Calculated properties

When a neutral sodium vacancy defect (site 3 of 3) in sodium gadolinium bromide Na₃GdBr₆ [R3] (vs. pure elements, 30 atoms/cell) is calculated with PBE, the defect formation energy is 4.27 eV.
We ran SevenNet-0 (machine-learned potential) on a neutral lithium interstitial defect (Li$_{\mathrm{i}}$) in schafarzikite-type ZnSb$_{2}$O$_{4}$ (28-atom cell, from the pure elements) and found that its defect formation energy is -0.88 eV.
We ran PBE on a neutral nitrogen antisite on the carbon site (N$_{\mathrm{C}}$) in Ti$_{4}$CN$_{3}$ [P4/mmm, no. 123] (32-atom cell, from the pure elements) (remark: doubtful: it includes the strain energy of another functional's geometry) and found that its defect formation energy is -1.77 eV.
We ran PBEsol on a neutral vanadium monovacancy (v$_{\mathrm{V}}$) in VTaNbC$_{3}$ [P3m1, no. 156] (24-atom cell, from the pure elements) and found that its defect formation energy is 4.84 eV.
When a neutral selenium monovacancy (V$_{\mathrm{Se}}$) in HfSeTe [P3m1, no. 156] (27-atom cell, from the pure elements) is calculated with rev-vdW-DF2, the defect formation energy is 3.80 eV.
We ran WC on a neutral fluorine monovacancy (V$_{\mathrm{F}}$) (site 1 of 3) in InBF$_{4}$ [Pnma, no. 62] (24-atom cell, from the pure elements) and found that its defect formation energy is 6.21 eV.
When a neutral Te vacancy (next to 2 Ag, 3 Ta and 7 Te) in LiAgTa2Te6 [C2/m] (30-atom cell, from the pure elements) is calculated with PBEsol, the defect formation energy is 1.65 eV.
When a neutral Sb vacancy in Ge2InSbTe5 [P3m1] (36-atom cell, from the pure elements) is calculated with optB88-vdW (remark: doubtful: it includes the strain energy of another functional's geometry), the defect formation energy is -0.07 eV.